DFT results

r2SCAN meta-GGA gives the 193Ir Mössbauer spectrum of tetragonal RhIr2Ga4 intermetallic [I4/mmm, No. 139] an isomer shift against Ir metal (Ir) of -0.77 mm/s.

r2SCAN+rVV10 gives the 193Ir Mössbauer spectrum of tetragonal La5IrSe4 (lanthanum iridium selenide) [I4/mmm, No. 139] an isomer shift against Ir metal (Ir) of 3.50 mm/s.

r2SCAN meta-GGA gives the 193Ir Mössbauer spectrum of tetragonal WMnIr2 intermetallic [I4/mmm, No. 139] an isomer shift against Ir metal (Ir) of 0.85 mm/s.

r2SCAN meta-GGA gives the 193Ir Mössbauer spectrum of V11Ir [Immm] an isomer shift against Ir metal (Ir) of 2.15 mm/s.

r2SCAN meta-GGA gives the 193Ir Mössbauer spectrum of tetragonal IrPd2Zn5 intermetallic [I4/mmm, No. 139] an isomer shift against Ir metal (Ir) of -0.79 mm/s.

r2SCAN meta-GGA gives the 193Ir Mössbauer spectrum of hexagonal La2IrGe3 (lanthanum iridium germanide) [P6/mmm, No. 191] an isomer shift against Ir metal (Ir) of 0.34 mm/s.

r2SCAN meta-GGA gives the 193Ir Mössbauer spectrum of tetragonal LaIr2P2 (lanthanum iridium phosphide) [I4/mmm, No. 139] an isomer shift against Ir metal (Ir) of 0.73 mm/s.

r2SCAN meta-GGA predicts that the 193Ir Mössbauer spectrum of tetragonal Ba2IrPt3Ge4 (barium iridium platinum germanide) [P-4m2, No. 115] has an isomer shift against Ir metal (Ir) of -0.34 mm/s.

r2SCAN meta-GGA gives the 193Ir Mössbauer spectrum of tetragonal CaTaIr2 intermetallic [P4/mmm, No. 123] an isomer shift against Ir metal (Ir) of 1.08 mm/s.

r2SCAN meta-GGA predicts that the 193Ir Mössbauer spectrum of tetragonal LaIrGaN (lanthanum iridium gallium nitride) [P4/nmm, No. 129] has an isomer shift against Ir metal (Ir) of -0.05 mm/s.

r2SCAN meta-GGA predicts that the 193Ir Mössbauer spectrum of cubic HfNiIrGa intermetallic [F-43m, No. 216] has an isomer shift against Ir metal (Ir) of 0.97 mm/s.

r2SCAN meta-GGA predicts that the 193Ir Mössbauer spectrum of orthorhombic IrZn6 intermetallic [Cmmm, No. 65] has an isomer shift against Ir metal (Ir) of -0.39 mm/s.